1. TlCa5Co2(SeO3)8 (C2): r2SCAN+U formation energy -1.72 eV/atom
2. Li10ZnGeSi4Te4Se12 (#5): HSE calculated least direct gap 2.55 eV, calculated band gap with spin-orbit coupling 2.32 eV
3. Rb4Hf3Te8 (R-3m): r2SCAN+rVV10 shear modulus 20 GPa, Young's modulus 49 GPa
4. Lu2TiTa2Si4 (#92): r²SCAN net magnetic moment 0.00 μB/atom
5. BaScSn (#129): r2SCAN+rVV10 shear modulus 20 GPa, Young's modulus 50 GPa
6. Ta3NbC (C2/m): r²SCAN formation energy -0.33 eV/atom
7. TlHo2(AsO4)3 (#15): r2SCAN+rVV10 (remark: 4f levels left out) calculated band gap 2.37 eV
8. Ni4AlGeSi2 (P1): r²SCAN net magnetic moment 0.00 μB/atom
9. HfIrZn (#63): r²SCAN bulk modulus 181 GPa
10. K3HI2 (#62): r2SCAN+rVV10 density 2.83 g/cm³, energy above competing phases 32 meV/atom, cohesive energy 2.53 eV/atom
11. Nb2KrF12 (#12): r2SCAN+rVV10 net magnetic moment 0.00 μB/atom
12. SrCaSn6 (R-3m), neutral Ca vacancy: r²SCAN change of the net moment by a vacancy 0.00 μB